DFT results

Q: What does r2SCAN give for Hf₃GeO₈ (space group P4̄3m, #215)?
A: The bulk modulus K is 248 GPa.